{"compound": "TS1 for Al–N cleavage by HCl in the AlN cluster model AlF2(H2O)-NHAl(OH)2(H2O) in aqueous solution", "system": "3 further explicit waters, etchant at 1 mol/L, its parts already together, a path on which the metal first binds the new group; at this point: Al-Cl forms and H transfer", "method": "ωB97M-V/SMD//B3LYP-D4", "Wiberg bond order (WBO) of the aluminum–nitrogen bond to the leaving group": 0.45, "charge of the central Al in Knizia's intrinsic atomic orbital scheme [e]": 1.43, "leaving N atom charge (IAO) [e]": -1.04, "Al-Cl Wiberg bond order (forming bond)": 0.44}